Q: What does r2SCAN-D4/SMD//B3LYP-D4 with no outer waters and a literature proton hydration energy give for the aqueous half-reaction [Cu(C₅H₁₀NO₂S)(H₂O)₃]⁺ + e⁻ → [Cu(C₅H₁₀NO₂S)(H₂O)₂] + H₂O (ligand, in any protonation state: L-methioninate) (remark: the same calculation in ωB97M-V/SMD missed its lab check; the method's mean absolute error on like measurements is 0.26 V)?
A: The standard electrode potential vs SHE is 0.00 V.

Q: What does r2SCAN+rVV10 give for a 4-atom Mg cluster on α-cristobalite SiO2(101) with 2.4 OSiMe3 and 2.4 OH per nm² (lowest form found, unreacted with the surface) (remark: this method missed its lab check)?
A: The formation energy per metal atom (reference: bulk metal) is 1.30 eV and the energy released per atom on forming the adsorbed cluster from free gas-phase atoms (positive if exothermic) is 0.51 eV.

Task: estimate the LAK on r2SCAN geometries result for an O atom (bonded to 2 Ga; 3.46 Å from the defect) at interstitial H (charge -1; as a hydroxyl; nearest metals Ga at 2.3 Å, Zn at 2.5 Å, In at 2.6 Å, Ga at 3.1 Å and In at 3.1 Å) in amorphous InGaZnO_x (In/Ga/Zn molar ratio 2/3/1) (remark: such values missed their lab check; a learned potential made the glass; metals trap two of the electrons, and in HSE06 such forms are almost never as stable as charge +1; includes a lasting rearrangement of the glass).
Answer: ¹⁷O quadrupolar coupling constant C_Q -5.67 MHz

Task: estimate the r2SCAN on HSE06 geometries result for the F_O–Zr_Hf complex in baddeleyite-type hafnium oxide (charge 0, spin 1/2, on the O site with 3 Hf at a mean 2.08 Å, about C1 symmetry, nucleus: Zr with 6 O at 2.13 to 2.27 Å and 1 F at 2.22 Å, part of the defect and with the most spin) (remark: hardly checked against measurements for such a metal; much of the isotropic part may be the PAW potential's error; the isotropic part is numerically unsure by about 3 MHz; the orbital term is left out, and may be large; the isotropic part lacks core polarization; in a test radical the isotropic part was over 25% off the all-electron value).
Answer: a_iso(⁹¹Zr) 98.1 MHz

Q: What does HISS give for interstitial Si in 3C-SiC (F-43m) (net spin 0 μB at charge +4 and 1 μB at charge +3) (remark: such values missed their lab check)?
A: The luminescence band width at 0 K for capture of an electron by the defect with charge +4 is 0.27 eV and the emission bandwidth at 0 K for hole capture by a center of charge +3 is 0.30 eV.

Q: What does r2SCAN ΔSCF give for Ti on Zr's site next to interstitial O in monoclinic ZrO2 (P21/c) (charge 0, atom: Ti with 7 O at 1.88 to 2.35 Å, part of the defect) (remark: such values missed their lab check, which had only other elements)?
A: The Ti 2p XPS chemical shift vs. Ti on the Zr site (q = 0) is 0.00 eV, the initial-state component of the Ti 2p XPS chemical shift, referenced to titanium substituting for zirconium in the 0 charge state is 0.04 eV and the final-state relaxation contribution to the Ti 2p BE shift (reference: Ti on the Zr sublattice at charge 0) is -0.04 eV.

Task: estimate the HSE06-D3(BJ)//r2SCAN+rVV10 result for the etch step (*Si)(*SiH)2SiH + Cl2(g) → (*SiH)2SiHCl + *SiCl (Cl2 breaking the Si-Si back bond) on Si(110):H (1 H per top Si) (simulation cell of 1.25 nm²) (remark: its k-points omit Γ, so the gap may be too wide).
Answer: computed initial thin-slab band gap including surface states 2.51 eV, vacuum-aligned HOMO level of the starting slab -5.54 eV, lowest unoccupied orbital energy of the initial slab on the absolute vacuum scale -3.03 eV, computed HOMO–LUMO gap of the thin slab after the step (including surface states, any gaseous product removed) 2.53 eV, highest occupied orbital energy ε_HOMO of the slab relative to E_vac (post-step, any volatile product removed) -5.90 eV and lowest unoccupied energy level of the slab relative to vacuum after the reaction step and removal of any gaseous product -3.36 eV

Q: What does LAK on r2SCAN geometries give for an O atom (bonded to 3 Ga; 3.70 Å from the defect) at an O vacancy (charge +2; the missing O was bonded to 3 Ga; nearest metals Ga at 1.9 Å, Ga at 2.1 Å, Ga at 2.4 Å, Ga at 3.5 Å and Ga at 3.5 Å) in amorphous Ga2O3 (remark: such values missed their lab check; a learned potential made the glass)?
A: The ¹⁷O quadrupolar coupling constant C_Q is 5.32 MHz.

Q: What does r2SCAN ΔSCF on r2SCAN+rVV10 geometries give for a Cl atom (in CH3AlClO3; bonded to Al; accepting 2 H bonds from O) of the adsorbed product of the step O-AlMeCl* + O3 → O-AlCl(CH2-OOOH)* (earlier: AlMe2Cl monomer binds at O-H and loses Me as CH4) on hydroxyl-covered (0001) face of alpha-Al₂O₃ bearing 15.3 bridged OH groups per square nanometre (coverage = 0.73/nm2) (remark: not checked against measurements; the product may have lower forms)?
A: The ΔE_B(Cl 2p3/2) relative to gaseous Me2AlCl, Cl bonded to Al is -3.08 eV, the initial-state part of the Cl 2p3/2 shift (relative to Cl bonded to Al in gaseous AlMe2Cl) is -1.89 eV and the final-state (screening) part of the Cl 2p3/2 shift (relative to Cl bonded to Al in gaseous AlMe2Cl) is -1.19 eV.

Q: What does GGA-PBEsol give for in-plane F diffusion along the coincidence interface between Cu(111) and Si-terminated 3C-SiC(111) (13:9 coincidence cell, rotation angle 13.9°, SiC strained by -1.4% and -1.4%) (remark: the same calculation in r2SCAN missed its lab check; an idealized interface)?
A: The F_Cu–V_Cu pair migration barrier along [1̄01] is 3.10 eV, the F_Cu–V_Cu pair migration barrier along [12̄1] is 3.10 eV, the F_i migration barrier, [1̄01] direction is 1.28 eV and the F_i migration barrier, [12̄1] direction is 1.28 eV.

Task: estimate the optB88-vdW//rev-vdW-DF2 result for Zr(C2H5)F3 adsorbed on Al-terminated D023-ZrAl3(110) (remark: the same calculation in rev-vdW-DF2 missed its lab check).
Answer: formation energy referenced to solid Zr and gas-phase CH₄, HF and H₂ -5.89 eV

Task: estimate the optB88-vdW//rev-vdW-DF2 result for BH₃ adsorbed on N(CH₃)₂-precovered Mo(110) with 2.7 N(CH₃)₂ per nm² (in-plane cell area 1.12 nm²) (remark: the same calculation in rev-vdW-DF2 missed its lab check on clean surfaces).
Answer: ΔE_ads (negative for stable adsorption) -2.86 eV and adsorption energy difference from the bare surface (positive if weaker) -0.05 eV

Task: estimate the r2SCAN meta-GGA result for a Ga atom (bonded to 4 O; to 5 O without the defect; 3.52 Å from the defect) at interstitial H (charge -1; as a hydroxyl; nearest metals In at 2.7 Å, In at 2.9 Å, Ga at 3.1 Å, Ga at 3.2 Å and In at 3.2 Å) in amorphous InGaZnO_x (In/Ga/Zn molar ratio 1/2/1) (remark: such values missed their lab check; a learned potential made the glass; metals trap two of the electrons, and in HSE06 such forms are almost never as stable as charge +1; includes a lasting rearrangement of the glass).
Answer: quadrupole interaction constant C_Q of the ⁷¹Ga nucleus 10.8 MHz and η_Q 0.87